First-principles data

CH3CH2I on the Ru(0001) surface at a 2,3-dimethyl-1,3-butadiene precoverage of 1.3 molecules nm⁻² (1.59 nm² cell, dmbd: 2,3-dimethylbutadiene) was studied in RPBE//rev-vdW-DF2 (remark: the same calculation in rev-vdW-DF2 missed its lab check on clean surfaces; the clean surface's cell may differ in width), where its coverage-induced change in adsorption energy from the clean surface (positive if weaker) equals 0.18 eV.
Within r2SCAN+rVV10//rev-vdW-DF2, MoO2F2 on NH-precovered Mo(110) (10.7 NH/nm²) (slab area 1.12 × 10⁻¹⁴ cm² per cell) (remark: the same calculation in rev-vdW-DF2 missed its lab check on clean surfaces; the layer rearranges into a higher form than its reference, and a lower one may exist; it may split as it lands) is found to have a coverage-induced change in adsorption energy from the clean surface (positive if weaker) of 1.37 eV.